crystal	system	method	remark	energy change from the bare film (per pair of charges put on the faces, taking up H2O, negative if favorable) [eV]
free-standing (001) slab of polar orthorhombic (Pca21) ZrO2 with 6 cation layers	polar axis c, 1×2 cell, with 1 × (OH⁻ added on the positive face and H⁺ added on the negative face) per 53 Å² cell	HSE06 on r²SCAN+rVV10 geometries	not checked against measurements; includes the effect of the field from its faces' net charge; rough, as the bare film leaves this phase	-0.796
free-standing (001) slab of polar orthorhombic (Pca21) HfO2 with 6 cation layers	polar axis c, at -3% biaxial strain, with 1 × (OH⁻ added on the positive face and H⁺ added on the negative face) per 25 Å² cell	one-shot HSE06 on r²SCAN+rVV10 orbitals and geometries	not checked against measurements; rough, as the bare film leaves this phase	-0.451
free-standing (001) slab of polar orthorhombic (Pca21) Hf0.5Zr0.5O2 with 6 cation layers	polar axis c, Hf and Zr in alternate planes, 1×2 cell, with 1 × (OH⁻ added on the positive face and H⁺ added on the negative face) per 53 Å² cell	r²SCAN+rVV10	not checked against measurements; includes the effect of the field from its faces' net charge; rough, as the bare film leaves this phase	-0.999